Computed values

[r2SCAN] orthorhombic Zn6Au5Mn in Immm: magnetisation = 0.26 T, spin polarisation at Fermi level = -15 %
[r2SCAN] hexagonal AlCr2B6 in P6/mmm: magnetisation = 0.57 T, spin polarisation at Fermi level = 24 %
[r2SCAN] trigonal PuFr2F6 in P-3m1: magnetisation = 0.24 T
[r2SCAN] MnPd12Au5 in C2/m: magnetisation = 0.28 T, spin polarisation at Fermi level = -54 %
[r2SCAN] NaPtO3 in R-3: magnetisation = 0.19 T, spin polarisation at Fermi level = -79 %
[r2SCAN] orthorhombic CuPd6Ni5 in Immm: magnetisation = 0.47 T, spin polarisation at Fermi level = -76 %
[r2SCAN] tetragonal Al7La12Si in I4/mcm: magnetisation = 0.013 T, spin polarisation at Fermi level = 9 %
[r2SCAN] FePd3 in P63/mmc: magnetisation = 0.87 T, spin polarisation at Fermi level = -41 % [lab value: FePd3 (phase not stated): saturation moment per atom 1.09 μB (atomically ordered, extrapolated to 0 K and infinite field, magnetic induction)]
[r²SCAN+rVV10] monoclinic UCuCl6 in C2/m: magnetisation = 0.059 T
[r²SCAN+U] CoMnCr2O6 in R3: magnetisation = 0.72 T
[r2SCAN] monoclinic CuP3O9 in Cc: magnetisation = 0.15 T
[r²SCAN+U] Pb2Cu3B4O11 in P2/c: magnetisation = 0.049 T
[r²SCAN+U] monoclinic WP3O9 in Cc: magnetisation = 0.20 T
[r2SCAN] Na2CuHgF8 in P-1: magnetisation = 0.073 T
[r²SCAN+U] NaPu4O12 in P-1: magnetisation = 0.29 T
[r²SCAN+rVV10] monoclinic Ga2Sr8O in C2/m: magnetisation = 0.004 T, spin polarisation at Fermi level = -2 %
[r²SCAN+U] orthorhombic IrCoO4 in Cmmm: magnetisation = 0.36 T, spin polarisation at Fermi level = -58 %
[r²SCAN+rVV10] Na2CeYSe4 in P2/m: magnetisation = 0.055 T
[r2SCAN] orthorhombic CuLa2Ge3 in Pmm2: magnetisation = 0.037 T, spin polarisation at Fermi level = -3 %
[r2SCAN] monoclinic PuHg2F8 in C2: magnetisation = 0.28 T
[r2SCAN] CoPd3 in I4/mmm: magnetisation = 0.65 T, spin polarisation at Fermi level = -62 % [lab value: CoPd3 (phase not stated): saturation moment per atom 0.85 μB (extrapolated to 0 K and infinite field, magnetic induction)]
[r2SCAN] cubic InFeV6 in Pm-3: magnetisation = 0.11 T, spin polarisation at Fermi level = -7 %
[r2SCAN] Th6Mn23-type Fe23Yb6: magnetisation = 1.60 T, spin polarisation at Fermi level = -79 %
[r2SCAN] tetragonal Pd6FeZr in P4/mmm: magnetisation = 0.43 T, spin polarisation at Fermi level = -11 %
[r2SCAN] CoPdIn2 in P4/mmm: magnetisation = 0.23 T, spin polarisation at Fermi level = -22 %
[r²SCAN+U] rhombohedral NiBiO3 in R-3: magnetisation = 0.21 T, spin polarisation at Fermi level = -75 %
[r2SCAN] orthorhombic Rh3Ta2Ti in Cmmm: magnetisation = 0.021 T, spin polarisation at Fermi level = 5 %
[r²SCAN+U] monoclinic Mn6P7O24 in P21/m: magnetisation = 0.76 T, spin polarisation at Fermi level = 100 %
[r²SCAN+U] triclinic V2Mn3Co3O16 in P1: magnetisation = 0.49 T
[r²SCAN+rVV10] trigonal RuLiCsCl6 in P312: magnetisation = 0.088 T
[r2SCAN] Cu2MnAlSe4 in I-42m: magnetisation = 0.26 T, spin polarisation at Fermi level = 100 %
[r2SCAN] tetragonal Zn4Sr5Ba in P4/mmm: magnetisation = 0.010 T, spin polarisation at Fermi level = 7 %